Calculated properties

Q: What does rev-vdW-DF2 give for Hg substituting for In in La3Rh2In3 (P31m) (1 in 9) (remark: doubtful: it includes the strain energy of another functional's geometry)?
A: The substitutional energy is -0.02 eV.

Q: What does optPBE-vdW give for a C_N center (site 3 of 4) in Ga₃Al₃N₄P₂ (P3m1) (1 in 12)?
A: The electronic density of states near the Fermi level (within about 0.4 eV) is 0.060 states/eV per atom.